When a stack of SiO2 on Si(111) (model 2) (interface 1) is calculated with HSE06 hybrid DFT (remark: one small model of the interface; this method missed its lab check), the ΔE_v (Si VBM − a-SiO2 VBM) is 3.80 eV and the electron barrier height from the Si CBM to the amorphous SiO2 CBM is 2.55 eV.
We ran ωB97X-D3(BJ) on gaseous Mo(CO)⁺ (sextet, cation of: carbonylmolybdenum) and found that its harmonic normal-mode frequency no. 1 of 4 counted from the lowest is 264 cm⁻¹, its harmonic normal-mode frequency no. 2 of 4 counted from the lowest is 266 cm⁻¹, its harmonic normal-mode frequency no. 3 of 4 counted from the lowest is 286 cm⁻¹ and its harmonic normal-mode frequency no. 4 of 4 counted from the lowest is 2292 cm⁻¹.
We ran r2SCAN meta-GGA on interstitial oxygen (O_i) in cubic Y2O3 in Ia-3, No. 206 (defect charge of 0) and found that its atoms-in-molecules (AIM) charge of one oxygen atom 2.9 Å from the defect's center is -1.46 e, its atoms-in-molecules (AIM) charge of one oxygen atom 3.1 Å from the defect's center is -1.46 e, its atoms-in-molecules (AIM) charge of one oxygen atom 3.3 Å from the defect's center is -1.46 e, its mean Bader charge per atom for 2 O atoms lying 3.4 Å from the defect center is -1.46 e, its mean Bader charge per atom for 2 Y atoms lying 3.5 Å from the defect center is 2.20 e and its atoms-in-molecules (AIM) charge of one yttrium atom 3.7 Å from the defect's center is 2.20 e.
We ran r²SCAN-D4/SMD//B3LYP-D4 on the oxidation of the Ge-H bond in the SiGe cluster model GeH(SiH3)F-H by aqueous peracetic acid (1 M etchant, +3 explicit H2O, multi-step oxidation) (remark: this method missed its lab check) and found that its relative Gibbs energy of the pre-reactive complex (25 °C, separated reactants as zero) is 22.5 kJ mol⁻¹, its relative Gibbs energy of the intermediate adduct (25 °C, separated reactants taken as zero) is 18.7 kJ mol⁻¹, its Gibbs energy of the second transition state relative to the separated reactants (Ge-O forms, H-O forms, Ge-H breaks and O-O breaks, 25 °C) is 61.7 kJ/mol and its G_rel of the product complex (25 °C, reference: infinitely separated reactants) is -359.7 kJ mol⁻¹.